Calculated properties

[DFT (PBE)] Al3Co, (111) film, about 11 Å thick, with In for the outermost Al: E_vac − EF = 3.66 eV
[DFT (PBEsol)] Mn2Sb in P4/nmm, no. 129, (100)-oriented surface, 7.7-Å-thick slab (remark: not the ground state): E_vac − EF = 4.31 eV
[DFT (LDA)] GeSe2, Al_Ge in a sheet, 12.5% Al-doped: E_vac − EF = 4.84 eV
[DFT (PBEsol)] GeSb2Te4 in R-3m, no. 166, (10-11)-oriented surface, 11.0-Å-thick slab: E_vac − EF = 4.33 eV
[DFT (LDA)] ReAg2Cl6 in R-3, no. 148, free-standing 2D crystal, 1 ML (remark: doubtful): E_vac − EF = 5.89 eV
[rev-vdW-DF2] SnGeSe4 in P2/m, no. 10, free-standing 2D crystal, 2-layer (remark: doubtful): E_vac − EF = 5.91 eV
[optB88-vdW] Ir2B3 in C2/m, no. 12, (100)-oriented surface, 10.5-Å-thick slab: E_vac − EF = 5.30 eV
[WC] Cu2InAl3 in Fmm2, no. 42, (110)-oriented surface, 4.3-Å-thick slab: E_vac − EF = 4.31 eV
[DFT (PBE)] HfNi4As2, (001) slab, approximately 8 Å thick, indexed in the ordered unit cell, with Co on the outermost Ni sites: E_vac − EF = 4.57 eV
[DFT (r2SCAN)] CoNi2Si6 in Immm, no. 71, (001)-oriented surface, 5.7-Å-thick slab: E_vac − EF = 5.17 eV
[DFT (PBE)] HfTiN in Cmmm, no. 65, (010)-oriented surface, 11.2-Å-thick slab: E_vac − EF = 3.55 eV
[DFT (PBEsol)] FeNiSi4 in R-3m, no. 166, (11-20)-oriented surface, 7.6-Å-thick slab (remark: doubtful): E_vac − EF = 4.88 eV
[DFT (PBEsol)] Mg3Au, (0001) slab, approx. thickness 13 Å, Ag instead of the outermost Mg: E_vac − EF = 4.12 eV
[DFT (PBEsol)] RuIr in P-6m2, no. 187, (11-20)-oriented surface, 5.4-Å-thick slab: E_vac − EF = 4.82 eV
[DFT (PBEsol)] HfMoAs4 in Cm, (010) surface, 5.0 Å film: E_vac − EF = 4.25 eV
[DFT (PBEsol)] AuPb2Sn2 in Aea2, no. 41, (100)-oriented surface, 6.9-Å-thick slab: E_vac − EF = 3.73 eV
[DFT (PBEsol)] Pt2GeSi, (100) slab, approximately 7 Å thick, indexed in the ordered unit cell, with Ta on the outermost Ge sites: E_vac − EF = 4.46 eV
[WC] SnSiO4, (010) slab, ~10 Å thick ({110} of the parent tetragonal lattice), outermost O replaced by Se: E_vac − EF = 5.36 eV
[DFT (PBE)] TaS2, P_S in a sheet, on 1 of 24 sublattice sites: E_vac − EF = 5.94 eV
[DFT (r2SCAN)] BaCoMnGe2 in Fdd2, no. 43, (010)-oriented surface, 5.3-Å-thick slab: E_vac − EF = 2.74 eV
[DFT (PBEsol)] γ-Ni, (111)-oriented surface, 8.0-Å-thick slab: E_vac − EF = 5.21 eV [expt.: work function 5.35 eV (fcc, single crystal, (111) face, photoemission)]
[PBE+D3(BJ)] CuSbPCl in P3m1, no. 156, free-standing 2D crystal, 4-layer (remark: doubtful): E_vac − EF = 6.32 eV
[DFT (PBEsol)] Nb2As3P, (010) slab, approximately 8 Å thick, indexed in the ordered unit cell, with Si on the outermost As sites: E_vac − EF = 4.28 eV
[DFT (PBEsol)] Ni2GeSi in Pmc21, (010) surface, 16.9 Å film: E_vac − EF = 4.43 eV
[DFT (r2SCAN)] PdAu, (11-20) slab, film thickness ~8 Å, {110}-oriented with respect to the parent cubic axes: E_vac − EF = 5.05 eV
[DFT (r2SCAN)] orthorhombic WP2, (100)-oriented surface, 9.5-Å-thick slab: E_vac − EF = 4.87 eV
[DFT (PBE)] L12 MnPt3 in Pm-3m, no. 221, (111)-oriented surface, 4.4-Å-thick slab: E_vac − EF = 5.12 eV
[DFT (PBEsol)] C40 NbSi2 in P6_222, no. 180, (0001)-oriented surface, 10.9-Å-thick slab: E_vac − EF = 4.13 eV [expt.: NbSi2 (P6222): work function 4.2 eV]
[DFT (PBEsol)] TiAu2 in I4/mmm, (100) surface, 5.1 Å film: E_vac − EF = 4.33 eV
[DFT (PBE)] PdCoOSe in R3m, no. 160, (11-20)-oriented surface, 9.5-Å-thick slab: E_vac − EF = 5.01 eV
[DFT (PBEsol)] orthorhombic PtSi in Pnma, no. 62, (010)-oriented surface, 3.6-Å-thick slab: E_vac − EF = 5.04 eV [expt.: PtSi (Pnma): work function 5.4 eV (300 K)]
[DFT (PBEsol)] Th2CoN3 in Immm, (100) surface, 5.3 Å film: E_vac − EF = 3.70 eV